Simulation summary

HSE06 on r²SCAN geometries predicts that an O atom (bonded to 1 In, 1 Ga and 1 Zn; 3.27 Å from the defect) at an O vacancy holding one H (charge +1; as H on metal; the missing O was bonded to 2 In and 1 Ga; nearest metals Ga at 1.9 Å, In at 2.3 Å, In at 2.6 Å, Zn at 2.8 Å and In at 3.1 Å) in amorphous InGaZnO<sub>4</sub> generated with a cooling rate of 270 K/ps (remark: such values missed their lab check; a learned potential made the glass) has a ¹⁷O quadrupole coupling constant (C_Q) of 6.66 MHz.